{"formula": "Mg₃SSeTe", "sg": "#156", "xc": "PW91", "mean electron mass [m_e]": 0.21}
{"formula": "NbTaSrLi₂O₇", "sg": "#63", "xc": "GGA-PBE", "mean electron mass [m_e]": 0.43}
{"formula": "lead hafnate (PbHfO₃)", "sg": "#38", "case": "-1.2% equibiaxial strain in (100)", "xc": "r²SCAN", "mean electron mass [m_e]": 0.33}
{"formula": "YSc4InN6", "sg": "Cm", "case": "-4.5% uniaxial strain along [010]", "xc": "r²SCAN", "mean electron mass [m_e]": 0.34}
{"formula": "Y₂K₂S₃O", "sg": "#6", "xc": "MS2", "remark": "doubtful", "mean electron mass [m_e]": 0.63}
{"formula": "MgZnSn2O6", "sg": "R3", "case": "+3.6% biaxial strain in the (0001) plane, other dimensions held", "xc": "GGA-PBEsol", "mean electron mass [m_e]": 0.20}
{"formula": "HfSn3O8", "sg": "R-3m", "xc": "GGA-PBEsol", "mean electron mass [m_e]": 0.22}
{"formula": "SnCs₂GeBr₆", "sg": "#83", "xc": "GGA-PBEsol", "remark": "doubtful: the gap is so narrow that the bands may be inverted", "mean electron mass [m_e]": 0.07}
{"formula": "W₄S₃Se₅", "sg": "#6", "case": "shear strain of +1.2% between the [010] and [001] directions", "xc": "GFN1-xTB (tight binding)", "remark": "doubtful", "mean electron mass [m_e]": 0.66}
{"formula": "PbB₂SnO₆", "sg": "#148", "xc": "LAK", "mean electron mass [m_e]": 0.52}
{"formula": "indium germanate (In₂Ge₂O₇)", "sg": "#227", "case": "+2% equibiaxial strain in (001)", "xc": "LDA", "mean electron mass [m_e]": 0.19}
{"formula": "CuNaI₂O₆", "sg": "#7", "xc": "PBE+rVV10L", "mean electron mass [m_e]": 0.69}
{"formula": "ScAlO3", "sg": "R3", "xc": "LDA", "remark": "doubtful: the k-points may have missed a band edge, or a crossing of bands", "mean electron mass [m_e]": 3.56}
{"formula": "GaInO₃", "sg": "#8", "case": "+3% equibiaxial strain in (100)", "xc": "GGA-PBE", "mean electron mass [m_e]": 0.17}
{"formula": "AlGaN₂", "sg": "#31", "case": "-1.2% uniaxial strain parallel to [100]", "xc": "GGA-PBE", "mean electron mass [m_e]": 0.25}
{"formula": "SnSi₅Ge₆", "sg": "#5", "case": "+2% uniaxial strain parallel to [010]", "xc": "AM05", "mean electron mass [m_e]": 0.26}
{"formula": "PbZrSr₂O₆", "sg": "#123", "xc": "GGA-PBEsol", "mean electron mass [m_e]": 0.23}
{"formula": "Zr₂Pb₄Sb₂O₁₃", "sg": "#44", "xc": "rSCAN", "mean electron mass [m_e]": 0.37}
{"formula": "Sn₃Sr₂BaO₉", "sg": "#123", "case": "+3% equibiaxial strain in (001)", "xc": "r²SCAN", "mean electron mass [m_e]": 0.19}
{"formula": "M'-type yttrium tantalate", "case": "-2% uniaxial strain parallel to [010]", "xc": "GGA-PBE", "remark": "doubtful: the k-points may have missed a band edge, or a crossing of bands", "mean electron mass [m_e]": 1.79}
{"formula": "WSnO₅", "sg": "#107", "case": "keeping the TiWO₅ lattice", "xc": "GGA-PBEsol", "remark": "doubtful", "mean electron mass [m_e]": 1.11}
{"formula": "Al₃YB₂N₆", "sg": "#156", "xc": "GGA-PBE", "remark": "doubtful", "mean electron mass [m_e]": 1.93}
{"formula": "ZnBaAsF", "sg": "#129", "case": "keeping the BaZnPF lattice", "xc": "LAK", "mean electron mass [m_e]": 0.24}
{"formula": "HfZrBa₂O₆", "sg": "#225", "xc": "GGA-PBE", "mean electron mass [m_e]": 0.47}